Calculated properties

Zn₆Cu₅ (001) surface (Immm), 11.3 Å thick film by r²SCAN => work function Φ 4.60 eV
Ni₃Ge (001) surface (Pmmn), 8.6 Å thick film by r²SCAN => work function Φ 4.96 eV
MgLaPt (P4/nmm), (100) surface, 10.5 Å film by r²SCAN => work function Φ 3.18 eV
U₃Si (triuranium silicide) (I4/mcm), (101) slab, 7.3 Å thick film by MS-B86bl => work function Φ 3.25 eV
Ga₄PdSc₅ (110) surface (P4/mmm), 9.4 Å thick film by HSE06 => work function Φ 3.81 eV
SnPtMg (101̄0) surface (P6̄2m), 17.2 Å thick film by LDA => work function Φ 4.67 eV
ZnRh₅W₄ (110) surface (P4/mmm), 5.8 Å thick film by HISS => work function Φ 4.68 eV
In₅Y₄Ba (110) surface (P4/mmm), 5.3 Å thick film by r2SCAN+SOC => work function Φ 3.27 eV
PtPdGe (100) surface (I4̄m2), 4.0 Å thick film by r2SCAN+SOC => work function Φ 5.00 eV
Al₂Ru (001) surface (I4/mmm), 12.6 Å thick film by mTASK => work function Φ 2.17 eV
Sr6Sb3O2 (I4/mmm), (101) surface, 14.6 Å film by r²SCAN => work function Φ 3.09 eV
LaNi4Si2 (I4/mcm), (101) surface, 12.8 Å film by GGA-PBEsol => work function Φ 3.78 eV
Ga₂Ag₇Au₂ (010) surface (C2/m), 12.0 Å thick film by HSEsol => work function Φ 4.43 eV
SnZr₂ (100) surface (P4/nmm), 10.2 Å thick film by GGA-PBEsol => work function Φ 3.82 eV
Sc2Hf3N4 (P-3m1), (10-10) surface, 5.5 Å film by r²SCAN => work function Φ 3.80 eV
Mo₂NbS₅Se (Cm), freestanding sheet, number of layers: 1 by N12 (remark: doubtful) => work function Φ 5.45 eV
AlMo, film, in (100) orientation,, ca. 8 Å thick, outermost aluminum exchanged for silicon by r²SCAN => work function Φ 4.13 eV
MoNb₃Ta (010) surface (P1̄), 10.3 Å thick film by r²SCAN => work function Φ 3.69 eV
Zn₃Pt, film, in (100) orientation,, ca. 8 Å thick, outermost platinum exchanged for palladium by r²SCAN (remark: doubtful) => work function Φ 4.51 eV
Pd₂PuSi₂ (100) surface (I4/mmm), 4.0 Å thick film by PBEsol+SOC (remark: not the ground state) => work function Φ 4.23 eV
TcCs₂Br₄I₂ (100) surface (I4/mmm), 3.9 Å thick film by rev-vdW-DF2 => work function Φ 5.31 eV
Cu2InSe2S (Cc), (010) surface, 11.7 Å film by HSE06 => work function Φ 5.95 eV
Ta₂CN (110) surface (Cmc2₁), 12.4 Å thick film by HSE06 => work function Φ 2.86 eV
Hf₂Ge (100) surface (I4/mcm), 6.5 Å thick film by r²SCAN => work function Φ 3.00 eV
CoSc₂SiGe (010) surface (C2/m), 7.9 Å thick film by r2SCAN+rVV10 => work function Φ 4.20 eV
La₂MgCa (110) surface (P4mm), 10.4 Å thick film by LDA => work function Φ 2.96 eV
NbTiC (112̄0) surface (R3m), 6.2 Å thick film by r²SCAN => work function Φ 3.18 eV
WCo3Al2 (P4/mmm), (110) surface, 7.7 Å film by GGA-PBEsol => work function Φ 4.84 eV
Ni6SiS2 (I4mm), (100) surface, 5.2 Å film by r²SCAN => work function Φ 4.83 eV
Ag₅La₄Sr, film, in (110) orientation,, ca. 8 Å thick, outermost silver exchanged for cadmium by BEEF-vdW => work function Φ 3.42 eV
Rh₂NbCa, film, in (110) orientation,, ~9 Å thick, indexed on the ordered crystal's axes, outermost Ca replaced by Li by rev-vdW-DF2 => work function Φ 4.22 eV
Pt5NiGe3 (Amm2), (010) surface, 11.5 Å film by r²SCAN => work function Φ 5.06 eV